Computed values

According to DFT-LDA, the (001) surface of Ru2Rh (C2/c) (10.6 Å film) has a work function of 5.5 eV.
At the MS2 level, a (110)-oriented surface of BC₂N (P222₁, orthorhombic) (10.2 Å thick film) shows an ionization potential of 5.6 eV.
According to GGA-PBEsol, a (101)-oriented film of Bi₂O₂Te (thickness ≈ 8 Å, indices referred to the ordered cell, La substituted for the outermost Bi) has a computed smallest direct gap of 1.371 eV.
According to PBE+D3(BJ), an isolated sheet of InSbSeTe₂ (R3m, rhombohedral) (1L) has a cleavage energy of 0.4 J/m2.
According to GGA-PBEsol, a neutral Zn-site vacancy in L12 TiZn₃ (32-atom supercell) has a mean outward shift of the defect site's first shell of neighbours of -0.007 Å and a largest shift of a host atom of 0.045 Å.
According to HSE06@PBE, a (10-10)-oriented surface of InGaAl₂O₆ (P-3m1, trigonal) (5.5 Å thick film) has a computed band gap of 3.3 eV.
According to DFT-LDA, Fe₂SeTe (P4mm, tetragonal) has a magnetic moment of 0.9 μB/atom.
At the GGA-PBEsol level, a (11-20)-oriented surface of CoPt (R-3m, rhombohedral) (6.6 Å thick film) shows a work function of 4.7 eV.